DFT results

M-phase (P21/c) ZrO2 (010) film with 6 layers of metal ions and vacuum on both sides, 4 H2O adsorbed on each surface per 27 Å² cell / one-shot HSE06 on r2SCAN+rVV10 orbitals and geometries (remark: not checked against measurements; some molecules are loosely bound and turn easily; sensitive to the arrangement of H; the k-mesh can miss a band edge) / IP (average of both sides) 7.67 eV / E_vac − E_CBM averaged over both faces 2.21 eV / calculated electronic band gap (counting any surface states) 5.5 eV
a free-standing (111) film of 4 cation layers cut from polar orthorhombic (Pca21) HfO2, polar axis c, with 4 H2O taken up on each face and 1 × (H⁺ taken off on the positive face and H⁺ added on the negative face) per 45 Å² cell / r2SCAN+rVV10 (remark: the same calculation in HSE06 missed its lab check; some molecules are loosely bound and turn easily; sensitive to the arrangement of H; the k-mesh can miss a band edge) / ionisation energy from the bulk band edge (polarisation's positive face) 6.23 eV / ionization energy from the bulk VBM at the negative polar surface 5.29 eV
M-phase (P21/c) Hf0.5Zr0.5O2 (-101) film with 8 layers of metal ions and vacuum on both sides, cations ordered in alternating Hf and Zr planes, 4 H2O per surface, in-plane cell area 35 Å² / r2SCAN+rVV10 (remark: the same calculation in HSE06 missed its lab check; some molecules are loosely bound and turn easily; sensitive to the arrangement of H; the k-mesh can miss a band edge) / ionization energy from the bulk VBM averaged over both surfaces 6.95 eV